Calculated properties

Formula  Method  Remark  Energy of substitutional Pd relative to the lowest-energy Pd configuration there [eV]  Energy of the Pd_Au–V_Au pair relative to the most stable Pd state there [eV]
palladium diffusion in bulk face-centered cubic gold  r2SCAN  this method missed its lab check  0.00  0.44